First-principles data

(100) monoclinic NbWSi₄ surface (space group C2/m), thickness t = 8.0 Å
functional: DFT-PBE
surface energy: 2.03 J/m²

ZrB12 (space group Fm-3m), (001) surface, 3.7 Å film
functional: DFT-PBE
remark: doubtful: it includes the strain energy of another functional's geometry
surface energy: 3.66 J/m²

(0001) alpha-aluminum(III) oxide surface, thickness t = 6.5 Å
functional: MACE-MPA-0 (machine-learned potential)
surface energy: 1.45 J/m²
experimental value: Al2O3 (R-3c): mean surface energy 1 J/m² (from equilibrium with liquid nickel, sessile drop)

Ga3Al2P5 (space group Cm), (010) surface, 3.8 Å film
functional: DFT-PBE
remark: doubtful: it includes the strain energy of another functional's geometry
surface energy: 0.64 J/m²

(100) monoclinic PdNiSi₂ surface (space group P2₁), thickness t = 4.5 Å
functional: DFT-PBEsol
surface energy: 1.00 J/m²

cinnabar-type HgSe (space group P3121), (10-10) surface, 13.5 Å film
functional: PET-MAD-S 1.6 (machine-learned potential)
surface energy: 0.35 J/m²

(001) monoclinic MgPt₂Al surface (space group P2₁), thickness t = 10.0 Å
functional: DFT-r2SCAN
surface energy: 1.27 J/m²

(112̄0) rhombohedral ordered LiCl₀.₇₅Br₀.₂₅ surface (space group R3̄m), thickness t = 7.4 Å
functional: DFT-PBEsol
surface energy: 0.42 J/m²

(112̄0) hexagonal MgIn₂TiN₄ surface (space group P6̄m2), thickness t = 5.3 Å
functional: DFT-PBE
remark: doubtful: it includes the strain energy of another functional's geometry
surface energy: 1.36 J/m²

InGaZnO4 (space group R3m), (11-20) surface, 5.0 Å film
functional: MACE-MPA-0 (machine-learned potential)
surface energy: 1.09 J/m²

LiGaGe (space group P63mc), (11-20) surface, 6.3 Å film
functional: SCAN
remark: doubtful: it includes the strain energy of another functional's geometry
surface energy: 0.78 J/m²

(110) cubic cadmium monoxide surface (space group Fm3̄m), thickness t = 6.7 Å
functional: MACE-MPA-0 (machine-learned potential)
surface energy: 1.08 J/m²
experimental value: CdO (Fm-3m): mean surface energy 0.5 J/m² (rough surface enthalpy from heat of dissolution of powder, heat of solution calorimetry)